- cubic Al16Ni7Ti6 [#225], neutral vacant nickel site (site 2 of 2), 29-atom supercell, elemental reference states: BLYP (remark: doubtful: it includes the strain energy of another functional's geometry) formation energy 2.19 eV